Computed values

[r2SCAN meta-GGA] molybdenum [Im-3m], O interstitial migration, at the highest-energy saddle point for 3D diffusion, O coordinated by 4 Mo: shortest O-Mo distance = 1.95 Å, distance of O from the nearest ideal Mo site = 1.73 Å, length of O's hop = 1.26 Å